## ZnGa2S4 [No. 111], V_Ga defect
r²SCAN with HSE06 band edges results
remark: further charges may be stable
transition level ε(+/-) measured from the VBM: 1.43 eV
transition level ε(+/-) measured down from the CBM: 1.75 eV
transition level ε(-/2-) measured from the VBM: 2.15 eV
transition level ε(-/2-) measured down from the CBM: 1.02 eV
transition level ε(2-/3-) measured from the VBM: 2.20 eV
transition level ε(2-/3-) measured down from the CBM: 0.98 eV

## α-quartz SiO2, (01-11)-oriented surface, O-terminated, with Si beneath, from the bulk band edges
HSE06 results
EA: 1.44 eV
measured: SiO2 (amorphous): electron affinity 0.9 eV (300 K, approximate)

## Ag2TiF6 [P42/mnm], interstitial F, in the growth that favours it most
r²SCAN with HSE06 band edges results
remark: further charges may be stable; Its formation energy is below zero at every Fermi level, so either the crystal takes up this defect in bulk, or a competing phase that would limit it isn't listed
midgap formation energy: -0.60 eV

## zinc-blende GaP [No. 216], Zn_Ga-H_i associate
HSE06 results
pairing energy (energy cost of separating the pair) for (Zn_Ga–H_i)[0] formed from Zn_Ga[-] + H_i[+]: 0.92 eV
pairing energy (energy cost of separating the pair) for (Zn_Ga–H_i)[2-] formed from Zn_Ga[-] + H_i[-]: -0.41 eV

## InAlTe3 [No. 9], H_i defect
r²SCAN+rVV10 with HSE06 band edges results
transition level ε(+/-) measured from the VBM: 0.81 eV
transition level ε(+/-) measured down from the CBM: 0.80 eV

## tetragonal spinel MnV2O4 [No. 88], (001)-oriented surface, terminated by a half-occupied layer of Mn, with 2 O beneath, from the bulk band edges
r²SCAN+U results
ionisation energy: 4.12 eV

## C6H8CdCl2N2 [No. 11], V_Cd[0] defect, Cd-rich limit
r²SCAN+rVV10 results
defect formation energy without geometry optimisation: 4.83 eV
total magnetic moment change ΔM: 2 Bohr magnetons

## zinc-blende CdTe [F-43m], Fe on Cd's site
r²SCAN+rVV10 with HSE06 band edges results
no-phonon line energy for electron trapping by the defect in charge state +1: 1.16 eV
E_rel (e⁻ capture at q = +1): 0.15 eV
mean phonon energy of the q → q − 1 electron-capture transition with q = +1: 16 meV
HR factor S, lower limit (e⁻ capture, charge state +1): 9.5
configuration-coordinate crossing-point barrier for electron capture by the +1 charge state: 1.65 eV
PL band maximum ħω_max for radiative capture of a CBM electron in charge state +1: 1.01 eV

## wurtzite-stannite Cu2CdSiS4, Si_Cu defect, in the growth limit that most favours this defect
r²SCAN with HSE06 band edges results
midgap formation energy: 2.70 eV

## HfSiO4 [No. 141], Co_i diffusion, zircon-type, neutral, unpaired electrons: 1
r2SCAN results
migration barrier along [0 0 1]: 0.53 eV
three-dimensional diffusion barrier (upper limit): 2.18 eV

## Y2BiSb [No. 166], (10-14)-oriented surface, Y2BiSb-terminated, with Y2BiSb beneath
r²SCAN+rVV10 results
vacuum work function: 4.06 eV

## Mg4W2O9 [No. 15], (001)-oriented surface, Mg-terminated, with 3 O beneath, from the bulk band edges
r²SCAN+U results
ionisation energy: 3.24 eV

## MgBeSe2 [No. 122], (101)-oriented surface, terminated by a half-occupied layer of Se, with Mg beneath, from the bulk band edges
r2SCAN results
EA: 2.99 eV

## Y3ZrO6 [R-3], (21-34) surface, ending in Y over YO2, Y and Zr2O8, from the bulk band edges
r2SCAN results
ionisation energy: 3.02 eV

## CuNbO3 [No. 14], self-trapped electron
r2SCAN results
remark: no self-trapped carrier was found
energy gain upon self-trapping: 0.00 eV

## cubic diamond (C), H_i defect
HSE06 results
remark: shallow levels aren't counted
most positive stable net charge: 1 e
lowest stable charge state: -1 e

## SrSnSiS4 [No. 11], (10-1)-oriented surface, Sr-terminated, with S beneath
r2SCAN results
depth of empty surface states below the conduction band minimum: 0.15 eV
isotropic surface stress f (tensile positive): 0.0 N/m

## CaMgSe2 [No. 166], Li_Ca defect
HSE06 results
remark: further charges may be stable
transition level ε(+/-) measured from the VBM: 0.15 eV
transition level ε(+/-) measured down from the CBM: 3.21 eV

## Sc2Se3 [Fddd], (001) surface, ending in ScSe2 over Sc2Se2
r2SCAN results
surface energy: 0.50 J m⁻²

## BiCuO2 [No. 11], V_O defect, Wyckoff 2e, fractional coordinates (0.8, 0.25, 0.92), defect formation energy minimized over allowed chemical potentials
r²SCAN+rVV10 with HSE06 band edges results
remark: further charges may be stable
formation energy at the VBM for charge state +2: 0.03 eV
formation energy at the VBM for charge state +1: 0.89 eV
formation energy at the VBM for charge state 0: 1.68 eV

## Cu₂SiTe₃ [Cc], Tb at the Cu position, site 4a at 0 0.09 0
r²SCAN+rVV10 with HSE06 band edges results
remark: further charges may be stable
no-phonon line energy for electron trapping by the defect in charge state +2: 0.56 eV
E_rel (e⁻ capture at q = +2): 0.29 eV
mean phonon energy of the q → q − 1 electron-capture transition with q = +2: 15 meV
HR factor S, lower limit (e⁻ capture, charge state +2): 19.5
configuration-coordinate crossing-point barrier for electron capture by the +2 charge state: 0.06 eV

## KNa2YSi6O15 [Imma], Dy on Na's site, in the growth that favours it most
r²SCAN with HSE06 band edges results
remark: further charges may be stable
midgap formation energy: -0.83 eV

## L21 Co2FeAl, dilute Nb solute
r2SCAN results
remark: it replaces Fe; with a chemical potential of -0.5 eV for the replaced atom
dissolution energy from the elemental solute: -0.24 eV

## antifluorite Be2C, Be-site vanadium
HSE06 results
transition level ε(2+/+) measured from the VBM: 0.31 eV
transition level ε(2+/+) measured down from the CBM: 1.60 eV
transition level ε(+/0) measured from the VBM: 1.45 eV
donor ionization energy (+/0): 0.47 eV